## Al₃BP₄ in Cm, no. 8
DFT-PBE results
hole mass (harmonic mean over directions): 0.396 m_e

## CdSeMoO₆, isolated sheet, ε_biax = +1.5% in plane
DFT-r2SCAN results
hole mass (harmonic mean over directions): 2.334 m_e
energy relative to the unstrained cell: 2.158 meV/atom
mean in-plane stress, positive in tension: 1.886 N/m